formula & space group & method & remark & result \\
\hline
Hf$_7$Ta(P$_2$O$_7$)$_8$ & P1 & DFT (r2SCAN) & the magnetic order is undecided & largest site-resolved magnetic moment 0.41 μ_B; μ_0M_s 0.01 T; E(lowest non-FM order) − E(FM) 0.0 meV per magnetic atom \\
Gd5Bi3 & P63/mcm & r2SCAN+rVV10 & - & largest site-resolved magnetic moment 7.54 μ_B; μ_0M_s 0.00 T; modulus of the electron spin polarization P(E$_F$) 0.00 %; E(lowest non-FM order) − E(FM) -17 meV per magnetic atom \\
MnIr$_2$ & Immm & DFT (r2SCAN) & - & largest site-resolved magnetic moment 3.35 μ_B; μ_0M_s 0.00 T; modulus of the electron spin polarization P(E$_F$) 0.00 %; E(lowest non-FM order) − E(FM) -173 meV per magnetic atom \\
Mg$_{24}$Ni$_7$MnO$_{32}$ & Pm-3m & r2SCAN+U & - & largest site-resolved magnetic moment 4.13 μ_B; μ_0M_s 0.06 T; E(lowest non-FM order) − E(FM) -135 meV per magnetic atom \\